Calculated properties

cubic InP (space group F-43m, no. 216), Be_In–Si_In, charge 0, atom: Si with 4 P at 2.30 to 2.31 Å, part of the defect by PBEsol ΔSCF on r2SCAN geometries (remark: such values missed their lab check; one k-point can split like atoms by about 0.3 eV; the frozen core may make Si's shifts 10 to 20% too large) → Si 2p binding energy minus that of silicon substituting for indium in charge state +1 -0.26 eV
HfO2/SiO2 on Si0.75Ge0.25(001) strained to Si, Si atom (bonded to 2 O at 1.64 to 1.67 Å and 2 Si at 2.34 to 2.39 Å; bonded to the added O; 0.4 Å into the Si0.75Ge0.25 from the Si0.75Ge0.25/SiO2 interface at the channel's upper face) at an O vacancy with added H and OH (charge 0; 0.2 Å into the amorphous SiO2 from the Si0.75Ge0.25/SiO2 interface at the channel's upper face) in a stack by r2SCAN ΔSCF on HSE06 geometries (remark: atoms' shifts narrowly missed their lab check; one small model of the interface; the alloy is an ordered stand-in; the frozen core made Si's shifts 12% too large in test molecules) → Si 2p core-level shift relative to the mean binding energy inside defect-free Si0.75Ge0.25 1.93 eV
amorphous SiO2/amorphous InGaZnO4 heterostructure, Si atom (bonded to 3 O at 1.62 to 1.65 Å and 1 Si at 2.39 Å; 1.3 Å from the defect's centre; 3.8 Å into the amorphous SiO2 from the interface) at an O vacancy (charge 0; 3.2 Å into the amorphous SiO2 from the interface) in a stack by PBEsol ΔSCF on HSE06 geometries (remark: atoms' shifts narrowly missed their lab check; one small model of the interface; the frozen core made Si's shifts 12% too large in test molecules) → Si 2p XPS peak shift toward higher binding energy from the average position inside the amorphous SiO2 before the defect is introduced -0.84 eV, Si 2p core-level shift in the initial-state approximation, relative to the average for atoms inside the amorphous SiO2 in the absence of the defect -0.23 eV, core-hole relaxation contribution to the Si 2p chemical shift vs. the defect-free a-SiO2 interior average -0.61 eV
nitrided SiO2 film on the Si(001) substrate, Si atom (bonded to 1 O at 1.69 Å, 1 N at 1.75 Å and 2 Si at 2.33 to 2.36 Å; bonded to the added O; 1.2 Å into the Si from the interface) at a regular Si-Si bond with added H and OH (charge 0; 1.0 Å into the Si from the interface) in a stack by HSE06 ΔSCF (remark: atoms' shifts narrowly missed their lab check; one small model of the interface; the frozen core made Si's shifts 12% too large in test molecules) → Si 2p BE shift vs. the same atom without the defect 0.70 eV
Si3N4 on the polar faces of GaN, Si atom (bonded to 4 N at 1.77 to 1.91 Å; 3.5 Å from the defect's centre; 1.4 Å into the amorphous Si3N4 from the interface at the N face (000-1) of GaN) at interstitial H (charge +1; 0.2 Å into the amorphous Si3N4 from the interface at the N face (000-1) of GaN) in a stack by r2SCAN ΔSCF on HSE06 geometries (remark: atoms' shifts narrowly missed their lab check; one small model of the interface; the frozen core made Si's shifts 12% too large in test molecules) → Si 2p BE shift vs. the same atom without the defect 0.30 eV
Mo(110)/a-SiO2/Mo(110) stack with 1.8 extra O atoms per nm², Si atom (bonded to 4 O at 1.57 to 1.67 Å; 3.0 Å from the defect's centre; 4.5 Å into the amorphous SiO2 from the electrode's outer plane) at Mg on Si's site (3.2 Å into the amorphous SiO2 from the electrode's outer plane) in a stack by LAK ΔSCF on r2SCAN geometries (remark: atoms' shifts narrowly missed their lab check; one small model of the interface; the stack has a lower, rebuilt form; includes a wider rearrangement of the stack; the frozen core made Si's shifts 12% too large in test molecules) → Si 2p BE shift vs. the same atom without the defect -0.63 eV
SiO2 film on (11-20)-oriented 4H-SiC, Si atom (bonded to 3 C at 1.89 to 1.94 Å and 1 Si at 2.43 Å; 1.5 Å from the defect's centre; 0.7 Å into the 4H-SiC from the interface) at an O vacancy (charge 0; 0.6 Å into the amorphous SiO2 from the interface) in a stack by HSE06 ΔSCF (remark: atoms' shifts narrowly missed their lab check; one small model of the interface; the frozen core made Si's shifts 12% too large in test molecules) → ΔBE(Si 2p) vs. the interior average of defect-free 4H-SiC -0.06 eV
amorphous Al2O3 on amorphous SiO2, Si atom (bonded to 4 O at 1.59 to 1.67 Å; 4.8 Å from the defect's centre; 1.3 Å into the amorphous SiO2 from the interface) at interstitial H (charge +1; 2.3 Å into the amorphous SiO2 from the interface) in a stack by HSE06 ΔSCF (remark: atoms' shifts narrowly missed their lab check; one small model of the interface; includes a wider rearrangement of the stack; the frozen core made Si's shifts 12% too large in test molecules) → Si 2p BE shift vs. the same atom without the defect 0.34 eV